DFT results

HISS predicts that a threefold-coordinated Si atom with one dangling bond and three O neighbours, near the interface between SiO2 and Si0.75Ge0.25(001) strained to the Si lattice (3.6 Å into the amorphous SiO2 from interface 2, total charge 0, reaction: Si-H + H2O → Si-OH + H2) (remark: one path at one site in one model; an end point may not be fully relaxed; the path dips below its start; not checked against measurements) has a relative energy of the initial configuration (zero: neutral passivated defect alone + gaseous H2O) of -0.17 eV.